Calculated properties

Task: estimate the TASK result for YScGa2O6 [P-3].
Answer: theoretical energy band gap 4.5 eV

Q: What does r2SCANh give for Au1 Cu1 In2 Zr2 [P-4m2]?
A: The theoretical energy band gap is 0.2 eV.

Task: estimate the hybrid DFT (HSE06) result for the Ru2 Si1(100) surface [C2/m] (19.4 Å film).
Answer: theoretical energy band gap 0.0 eV

Q: What does hybrid DFT (HSE06) give for Be4SeO7 [R3]?
A: The theoretical energy band gap is 4.7 eV.